Calculations on the reaction RuO4 → RuO3* + O* at a full inhibitor layer of octylphosphonic acid (bound by OctPO3H2 → PC8H18O3* + ½ H2; 5.0 per nm²) on bare TiN(100) (1.78 nm² cell) with optB88-vdW//r2SCAN+rVV10 (remark: not checked against measurements; its electronic state is in doubt; other bonds change too) yield a reaction energy with the products still adsorbed, referenced to the separated reactants of -2.50 eV. With transition-state theory on rev-vdW-DF2//r2SCAN+rVV10, we obtain for the reaction AlH3(NMe3) → AlH3* + NMe3 (AlH3(NMe3) = trihydrido(trimethylamine)aluminium) at a full inhibitor layer of (dimethylamino)trimethylsilane (bound by SiMe3(NMe2) + H* → SiC3H9* + C2H7N; 2.8 per nm²), less one molecule per cell, on amorphous SiO2 with 4.1 OH per nm² (1.45 nm² cell, gas at 10 Pa) (remark: not checked against measurements; from a constrained structure, not a true saddle; one patch of a glass that a learned potential made; the products lie above the transition state; the slab has a lower form; with estimated vibrations) an Arrhenius parameter E_a for the rate constant from the adsorbed state at 250 °C of 0.50 eV, a log10 k_fwd (k_fwd in s⁻¹, adsorbed reactant) at 250 °C of 7.9 and a log10 of the reactive sticking probability at 250 °C of -4.8. With transition-state theory on HSE06-D3(BJ)//r2SCAN+rVV10, we obtain for tetrakis(dimethylamido)hafnium adsorbed on a full inhibitor layer of isopropanol (bound by iPrOH + OH* → C3H7O* + H2O; 5.0 per nm²), less one molecule per cell, on amorphous HfO2 with 6.7 OH per nm² (1.19 nm² cell, gas at 10 Pa) (remark: not checked against measurements; one patch of a glass that a learned potential made; with estimated vibrations) a log10 of the equilibrium site occupancy (fraction of sites) by the intact molecule at 250 °C, neglecting reactions of -8.9. With transition-state theory on optB88-vdW//r2SCAN+rVV10, we obtain for HfCl4 adsorbed on a full inhibitor layer of 1-octanethiol (bound by OctSH → C8H17S* + ½ H2; 5.7 per nm²), less one molecule per cell, on bare ruthenium(0001) (1.57 nm² slab cell, gas phase at 10 Pa) (remark: not checked against measurements; it binds more strongly between the inhibitors; rates may be too high at low temperature; the reference layer relaxed to a lower form; with estimated vibrations) a log10 of the equilibrium site occupancy (fraction of sites) by the intact molecule at 250 °C, neglecting reactions of -8.9. Calculations on the reaction Hf(NMe2)4 → C8H23HfN4* + H* (by C-H scission; Hf(NMe2)4 = tetrakis(dimethylamido)hafnium) at a full inhibitor layer of tris(dimethylamino)(methyl)silane (bound by SiMe(NMe2)3 → SiC5H15N2* + C2H6N*; 1.3 per nm²) on bare tungsten(110) (supercell area of 1.48 nm²) with rev-vdW-DF2//r2SCAN+rVV10 (remark: not checked against measurements; an unconfirmed saddle; the inhibitors move aside, over an unknown barrier) yield a TS energy relative to separated reactants of 1.07 eV, an activation energy E_a referenced to the adsorbed state of 1.86 eV and an increase in TS energy caused by the inhibitor, relative to the uninhibited surface, each at its best site of 4.11 eV. Calculations on the reaction Ru(tmm)(CO)3 → Ru(tmm)(CO)2* + CO* (Ru(tmm)(CO)3 = tricarbonyl(trimethylenemethane)ruthenium) at a full inhibitor layer of HCOOH (bound by HCOOH → CHO2* + ½ H2; 6.7 per nm²) on bare Cu(111) (1.48 nm² cell, gas at 10 Pa) with transition-state theory on r2SCAN+rVV10 (remark: not checked against measurements; a lower path may exist; from a constrained structure, not a true saddle; the inhibitors move aside, over an unknown barrier; the product can fall back, so it assumes a further step that takes 1 s; with estimated vibrations) yield a log10 of the net rate per site in s⁻¹ at 150 °C, for this reaction in the absence of competing ones of -21.1, a log10 of the net rate per site in s⁻¹ at 250 °C, for this reaction in the absence of competing ones of -19.6 and a log10 of the net rate per site in s⁻¹ at 350 °C, for this reaction in the absence of competing ones of -18.5. Calculations on the reaction MoO2Cl2 → MoOCl2* + O* at a full inhibitor layer of (dimethylamino)dimethyl(octyl)silane (bound by SiMe2(nOct)(NMe2) → SiC12H28N* + ½ H2; 2.6 per nm²) on bare molybdenum(110) (1.54 nm² slab cell, gas phase at 10 Pa) with transition-state theory on r2SCAN+rVV10 (remark: not checked against measurements; from a constrained structure, not a true saddle; other bonds change too; the adsorbed precursor is ionized, so this holds only at about one per cell; the top may be a constrained point on the way into the layer; with estimated vibrations) yield a log10 of the net rate per site in s⁻¹ at 250 °C, for this reaction in the absence of competing ones of 3.8, a log10 of the net rate per site in s⁻¹ at 400 °C, for this reaction in the absence of competing ones of 3.0 and a log10 of the net rate per site in s⁻¹ at 550 °C, for this reaction in the absence of competing ones of 2.4.